DFT results

crystal  method  remark  result
monolayer GaTe on Cu(111)  r²SCAN+rVV10 with HSE06 band edges  this method failed a lab check: a barrier's change between two contacts, against spectra  n-type Schottky barrier height 0.506 eV; p-type Schottky barrier height 1.616 eV
tantalum dioxide (110) on top of calcium dialuminate (100)  r²SCAN+rVV10 with HSE06 band edges  this method failed a lab check: a barrier's change between two metals on one substrate  n-type Schottky barrier height 1.91 eV; p-type Schottky barrier height 3.97 eV
Ga on Ge(001)  r²SCAN with HSE06 band edges  -  n-type Schottky barrier height 0.71 eV; p-type Schottky barrier height -0.05 eV
VSi2 on 6H-SiC(000-1)  r²SCAN with HSE06 band edges  this method failed its lab check  n-type Schottky barrier height 1.54 eV; p-type Schottky barrier height 1.37 eV
platinum monogermanide contact on gallium antimonide (100)  r²SCAN with HSE06 band edges  this method failed a lab check: a barrier's change between two contacts on one III–V crystal; this method failed a lab check: a barrier's change between two nitrides or other such compounds on Si or Ge  n-type Schottky barrier height 0.46 eV; p-type Schottky barrier height 0.08 eV
HfMo2 contact on SiGe (100)  r²SCAN with HSE06 band edges  this method failed its lab check  n-type Schottky barrier height 0.45 eV; p-type Schottky barrier height 0.59 eV
aluminum (111) coating on tantalum pentoxide (111) (B-type pentoxide structure)  r²SCAN+rVV10 with HSE06 band edges  -  n-type Schottky barrier height 0.60 eV
C2/m TaSb2(20-1) on Fm-3m SrSe(100)  r²SCAN+rVV10 with HSE06 band edges  this method failed a lab check: a barrier's change between two metals on one substrate  n-type Schottky barrier height 2.02 eV; p-type Schottky barrier height 0.92 eV